DFT results

Q: What does DFT (r2SCAN) give for MgSc5Zn4 (P4/mmm)?
A: The density of states N(E) averaged over approximately EF ± 0.2 eV is 0.835 states/eV per atom.

Task: estimate the DFT (PBEsol) result for ZrTa3Al2C2 (P3m1).
Answer: density of states N(E) averaged over approximately EF ± 0.2 eV 0.341 states/eV per atom, G_Hill 123.4 GPa, VRH-averaged elastic modulus E 303.1 GPa, elastic stiffness constant C11 339.6 GPa, elastic stiffness constant C12 106.4 GPa and elastic stiffness constant C13 116.8 GPa